Computed values

Calculations on WHfO5 in Pmc2_1, no. 26 with PBE+U (remark: doubtful) yield a hole mass (harmonic mean over directions) of 3.531 m_e. With DFT (PBEsol), we obtain for InScYN3 in Cm, no. 8 (shear strain of +4.5% between the [001] and [010] directions) a hole mass (harmonic mean over directions) of 0.452 m_e, an energy relative to the unstrained cell of 9.350 meV/atom and a shear stress of 5.212 GPa. With DFT-LDA, we obtain for AlB5N6 in R32, no. 155 (+2% (0001) biaxial strain, out-of-plane dimension fixed) a hole mass (harmonic mean over directions) of 0.992 m_e. Calculations on TiSrO3 in R3m, no. 160 (with the lattice vectors of BaTiO3) with DFT (PBE) yield a hole mass (harmonic mean over directions) of 1.422 m_e.